| Crystal | Symmetry | Theory | Result |
|---|---|---|---|
| K₂SrCr₂O₈ | R3̄m, #166 | HSE06 | calculated E_g (direct) 4.46 eV; calculated SOC-corrected band gap 4.29 eV |
| Cs2BeVS4 | Fddd | r2SCAN+rVV10 | nearest-neighbour Be–S distance 2.13 angstrom; nearest-neighbour V–S distance 2.20 angstrom; nearest-neighbour Cs–S distance 3.54 angstrom |
| YbY₂S₄ | I4̄2d, #122 | r2SCAN | electric field gradient V_zz at Y 6.91 ×10²¹ V/m²; η of the EFG at Y 0.22; electric field gradient V_zz at S 1.62 ×10²¹ V/m²; η of the EFG at S 0.65; absolute value of the nuclear quadrupole coupling constant of sulfur 2.72 MHz; highest NQR transition frequency for S 1.45 MHz |
| PbYInBr₆ | P3̄1c, #163 | r2SCAN+rVV10 | E_hull 36 meV/atom; E_coh 3.54 eV/atom; density ρ 4.49 g/cm3; formation energy with SOC -1.399 eV/atom |